Simulation summary

Crystal	Method	Remark	Result
CoGe$_{2}$(110) on top of CrN(100)	r2SCAN+rVV10	this method failed a lab check: work of separation	work of separation (WoS) 2.15 J/m2
film of HfN(100) on BaCl$_{2}$(100)	r2SCAN+rVV10 with HSE06 band edges	this method failed a lab check: a barrier's change between two metals on one substrate	n-type barrier height 0.93 eV; p-type barrier height 5.32 eV